First-principles data

When monoclinic K2AuCoO4 [Pm, #6] is calculated with r2SCAN, the largest spin moment on one atom is 1.628 μB. We ran HSEsol on sulfur substituting for oxygen (5-fold site) in orthorhombic lanthanum ferrite [Pnma, #62] (on 1 of 24 sublattice sites) and found that its largest spin moment on one atom is 4.096 μB. When the (100) face of zircon-type holmium chromate (10.7 Å thick film) is calculated with PBEsol (remark: doubtful), the largest spin moment on one atom is 3.699 μB. We ran HSEsol on tetragonal CeRuAsO [P4/nmm, #129] and found that its largest spin moment on one atom is 0.884 μB. When triclinic V2OF4 [P-1, #2] is calculated with PBEsol (remark: doubtful: it relaxed to a cell whose proportions differ from the given one's by over 8%), the largest spin moment on one atom is 1.530 μB. We ran r2SCAN on the (010) face of monoclinic NaMn3O6 [C2/m, #12] (16.9 Å thick film) and found that its largest spin moment on one atom is 3.356 μB. We ran MGGAC on a neutral vacant magnesium site in tetragonal K2MgSnTe4 [I-42m, #121] (32-atom host supercell) and found that its largest spin moment on one atom is 0.256 μB. We ran N12 on the (11-20) surface of LaRuSbO6 [P312] (5.3 Å film) and found that its largest spin moment on one atom is 0.987 μB.